Calculated properties

Within r2SCAN+rVV10, an I atom (bonded to In of the surface) of reacted SiH2I2 (split into H2ISi (on As) and I (on In)) on bare In0.5Ga0.5As (110) substrate (adsorbed at a surface density of 0.69 × 10¹⁴ per cm²) (remark: the alloy is an ordered stand-in; other products may be lower) is found to have an adsorbate–substrate bond distance d(I–In) of 2.73 Å and a vertical position with respect to the top non-H surface atom prior to adsorption of 2.0 Å.